First-principles data

## Ti₄In₃, (0001) film, approximately 12 Å in thickness, {0001}-oriented with respect to the parent hexagonal axes
optB88-vdW results
work function: 4.12 eV

## Zr₂PtGeSi in C2/m, No. 12
r2SCAN meta-GGA results
density: 9.090 g/cm³
mean distance to the nearest neighbour: 2.581 Å
lattice constant a: 10.33 Å
lattice constant b: 3.968 Å
lattice constant c: 9.654 Å
β of the conventional cell: 118.0 °